[r²SCAN] BaAu3Bi3 (P63/m): volume = 29 A^3/atom
[r²SCAN] Pb5Zr2Ti3O15 (Pmm2): volume = 14 A^3/atom